formula & case & theory & remark & result \\
\hline
β-Si$_3$N$_4$ (0001) facet functionalized with NH$_2$ at 6.0/nm² and NH at 6.0/nm² & C atom (in C12H29N3Ta; bonded to N and 3 C) of the adsorbed product of the step N-H* + Ta(NtBu)(NEt2)3 → N-Ta(NtBu)(NEt2)2* + HNEt2, θ = 0.67 nm⁻² & r2SCAN+rVV10 & the product may have lower forms & bond length C-N 1.45 Å; shortest bond length C-C 1.53 Å; longest bond length C-C 1.54 Å; height above the adsorbate-free surface's top heavy atom 3.3 Å \\
h-boron nitride & complex formed by boron-site beryllium and boron-site carbon, at the experimental lattice constant, q = 0, point group Cs & RPBE & - & bond length C-N (the shortest at the defect) 1.329 Å \\
bare W(110) slab & C atom (in C12H30MoN4; bonded to N and 3 C; one of 2 alike) of reacted Mo(NtBu)2(NMe2)2 (split into C10H24MoN3 (on W) and C2H6N (on W)), θ = 0.67 nm⁻² & r2SCAN+rVV10 & other products may be lower & bond length C-N 1.48 Å; bond length C-C 1.53 Å; height above the adsorbate-free surface's top heavy atom 3.3 Å \\